With a mean-field microkinetic model on RPBE//rev-vdW-DF2 (worse than guessing on published processes), we obtain for the Ru(COD)(CO)₃/H₂ thermal ALD process for Ru on Ru(0001) (doses: 10 Pa for 2 s then 100 Pa for 10 s, with 5 s purges, cod: 1,5-cyclooctadiene) (remark: this model missed its lab check; the model has no sink for the precursor's carbon, so any that stays limits growth; self-limited growth, with solid C favoured) a net growth per cycle (GPC) of Ru at 400 °C of 0.18 atoms/nm². With a mean-field microkinetic model on rev-vdW-DF2 (worse than guessing on published processes), we obtain for thermal ALD of RuSi on Ru/Si-terminated CsCl-type RuSi(110) from Ru(C6H6)(chd), then SiHCl3, then H2 (doses: 10 Pa for 2 s then 100 Pa for 10 s then 100 Pa for 10 s, with 5 s purges, chd: 1,3-cyclohexadiene) (remark: this model missed its lab check; growth from the precursor alone may be false; the model has no sink for the precursor's carbon, so any that stays limits growth; some by-products' volatility is assumed; no growth of RuSi; that may be false, as this functional puts deposition too far uphill) a net growth per cycle (GPC) of Ru at 100 °C of 0.00 atoms/nm², a net growth per cycle (GPC) of Si at 100 °C of 0.00 atoms/nm², a net growth per cycle (GPC) of Ru at 200 °C of 0.00 atoms/nm² and a net growth per cycle (GPC) of Si at 200 °C of 0.00 atoms/nm².